- clean Ru(0001), H2 adsorbed on a full inhibitor layer of diethyl sulfide (bound by Et2S → C2H5S* + C2H5*; 2.5 per nm²), lateral cell area: 1.57 nm²: r²SCAN+rVV10 (remark: a bond of the adsorbed molecule is much longer than in the gas; the reference surface relaxed to a lower form) change in the surface-normal dipole moment per cell on adsorption, positive if its positive end is on the vacuum side 0.03 e Å, ΔΦ -0.04 eV, zero-point vibrational energy correction to E_ads 0.08 eV, ΔS_ads^harm at 250 °C, 1 bar -106 J/(mol K)
- amorphous Al2O3 with 7.2 OH/nm², reaction O-H* + InCp → O-In* + CpH (InCp = (cyclopentadienyl)indium) at a full inhibitor layer of aniline (bound by aniline + OH* → C6H6N* + H2O; 4.5 per nm²), lateral cell area 1.11 nm², under 10 Pa of gas: transition-state theory on rev-vdW-DF2//r²SCAN+rVV10 (remark: not checked against measurements; one patch of a glass that a learned potential made; the slab has a lower form; with estimated vibrations) base-10 logarithm of the per-site net rate in s⁻¹ at 150 °C, assuming no competing reactions -21.0, base-10 logarithm of the per-site net rate in s⁻¹ at 250 °C, assuming no competing reactions -16.9, base-10 logarithm of the per-site net rate in s⁻¹ at 350 °C, assuming no competing reactions -14.1
- amorphous Si3N4, surface groups: 4.3 NH2/nm² + 4.3 NH/nm², tetrakis(dimethylamido)hafnium adsorbed on a full inhibitor layer of pinacolborane (bound by HBpin + H* → BC6H12O2* + H2; 1.7 per nm²), lateral cell area: 1.16 nm²: transition-state theory on rev-vdW-DF2//r²SCAN+rVV10 (remark: not checked against measurements; one patch of a glass that a learned potential made; the slab has a lower form; with estimated vibrations) Arrhenius parameter E_a of molecular desorption at 250 °C 0.64 eV, lg(k_des/s⁻¹), molecular desorption, T = 150 °C 11.5, lg(k_des/s⁻¹), molecular desorption, T = 250 °C 13.0
- amorphous HfO2 with 6.7 OH/nm², reaction O-H* + Si2H6 → O-SiH3* + SiH4, lateral cell area: 1.19 nm²: r²SCAN+rVV10 (remark: one patch of a glass that a learned potential made) Si–O bond length of the newly formed bond in the product 1.62 angstrom